crystal  space group  case  functional  result  lab value
La6Sr21O26  Fm-3m  -  r²SCAN  energy width of the hyperbolic regime 0.00 eV; C*_ab 19; CIELAB lightness 28; a* (+ red, − green) 15; color coordinate b* -12; flat-surface absorptance averaged over the solar spectrum 74 %  -
Sn4Ag3KGe3Si3As12  R3  temperature: 300, bands: hse06, carriers: holes, doping: 19  perturbation theory (r2SCAN)  ε_∞ used in AMSET 15.0  -
Ti15ScMg3N20  R3m  -  r²SCAN  mean interband contribution to Im ε between 800 and 2500 nm 6.8; volume-normalized absorption cross-section of a small spherical particle in water, averaged over λ = 700–1350 nm 19.5 μm² per μm³; volume-normalized absorption cross-section of a small spherical particle in water, averaged over λ = 400–700 nm 12.1 μm² per μm³  -
NiCa2S  Cmcm  -  r2SCAN, from the Fermi surface  average plasma frequency ω_p 2.12 eV  -
delafossite CoCuO2  R-3m  -  r²SCAN  heat of formation -1.1 eV atom⁻¹  -
Hf3LiS6  P-3m1  -  r2SCAN+rVV10  G 31 GPa; Young's modulus E 76 GPa  -
Ir2VLuSb2  I-42d  temperature: 300  r²SCAN  lattice thermal conductivity along the c axis at 300 K (BTE, r2SCAN) 5.80 W m-1 K-1  -
Sr2SbI  R-3m  temperature: 900, bands: hse06, carriers: electrons, doping: 19  strained cells' levels (r2SCAN, without spin-orbit coupling)  electron DP constant 3.3 eV  -
Sn3ZrO8  Pmn21  -  r²SCAN  crystal density 6.48 g/cm^3; energy above the convex hull of competing phases 18 meV atom⁻¹; crystal binding energy relative to isolated atoms 5.50 eV atom⁻¹  -
PtInGa  F-43m  (110) surface  r²SCAN  work function φ 4.4 eV  -
ZnH2  P42/mnm  -  r²SCAN  G 39 GPa; Young's modulus E 101 GPa  -
TiAlSiO5  Pnma  temperature: 300  Boltzmann equation in PET-OMat, on a structure that the potential relaxed and DFT didn't  mean relative phonon linewidth at 300 K (BTE, machine-learning potential) 1.94 %; proportion of lattice thermal conductivity due to interband phonon tunnelling at 300 K (Boltzmann transport, machine-learned interatomic potential) 8.27 %; fraction of the scattering of heat-carrying phonons arising from four-phonon (4ph) processes at 300 K in a Boltzmann transport calculation with a machine learning interatomic potential (MLIP) 8.3 %; thermal-conductivity-weighted median phonon mean free path at 300 K from the BTE with a machine-learning interatomic potential 41.1 nm  -
Bi2MgCs4  P21/c  temperature: 300  r²SCAN  lattice thermal conductivity along the most conductive direction at 300 K (BTE, r2SCAN) 0.28 W m-1 K-1; lattice contribution to the thermal conductivity at 300 K (directional average, single isotope per element, r2SCAN + BTE) 0.26 W m-1 K-1; Γ_4ph/Γ_total of heat-carrying phonons at 300 K (r2SCAN, BTE) 14.5 %; phonon mean free path at which the normalized cumulative κ_L reaches 0.5 (BTE with r2SCAN, T = 300 K) 10.0 nm; aa component of the lattice thermal conductivity tensor at 300 K (BTE with r2SCAN force constants) 0.24 W m-1 K-1; lattice thermal conductivity along the b axis at 300 K (BTE, r2SCAN) 0.28 W m-1 K-1  -
Mg2KCsH2F4  Pmmm  -  r2SCAN+rVV10  calculated E_g 6.0 eV  -
Zr2ScB2N2  R-3m  spin-orbit: if heavy  r²SCAN  r2SCAN electron-phonon resistivity at 300 K in the lowest-resistivity direction, including any SOC correction 10.15 μΩ cm; ratio of worst-direction to best-direction resistivity in r2SCAN, after any SOC correction 2.33; phonon-limited electrical resistivity at 77 K from the Ziman formula 0.65 μΩ cm; relative increase in electron-phonon resistivity with temperature at 300 K in r²SCAN (spin-orbit correction included, if any) 0.487 % per K; electron Drude lifetime τ_D at T = 300 K from r2SCAN, with spin–orbit correction if any 17.2 fs; ω_p (r2SCAN + SOC correction, if any) 4.76 eV  -
hexagonal WC  P-6m2  -  GGA-PBEsol  crystal density 15.81 g/cm^3; energy above the convex hull of competing phases -168 meV atom⁻¹; density of states at the Fermi energy 0.15 per eV per atom  density 15.72 g/cm³ (hexagonal)
LaSeS  P21/c  -  r2SCAN+rVV10  G 42 GPa; Young's modulus E 107 GPa  -
GaAs  P42/mnm  -  r2SCAN+rVV10  net spin moment 0.0 μ_B/atom  -
CuIr4Ti4Li3Si4  P-43m  temperature: 900, bands: hse06, carriers: holes, doping: 19  r2SCAN's bands fitted to HSE06's (with spin-orbit coupling)  HSE06+SOC band gap of the bands used 1.29 eV  -
Ga6CsSb7  P21  -  r2SCAN+rVV10  crystal density 5.35 g/cm^3; energy above the convex hull of competing phases 10 meV atom⁻¹; crystal binding energy relative to isolated atoms 3.02 eV atom⁻¹  -
Fe2KRbSi2O8  P21  -  r2SCAN+U+rVV10  net spin moment 0.0 μ_B/atom  -
ordered GeSb0.25As1.75  Pmc21  -  r2SCAN+rVV10  calculated direct gap E_g^dir 0.77 eV  -
MnGeN2  I-42d  -  r²SCAN  crystal density 5.51 g/cm^3; crystal binding energy relative to isolated atoms 4.58 eV atom⁻¹  MnGeN2 (MgGeN2 type, orthorhombic, Pna21): density 5.388 g/cm³ (calculated from unit cell)
Au5PdSc4  P4/mmm  -  r²SCAN  average volume per atom 19 Å3/atom  -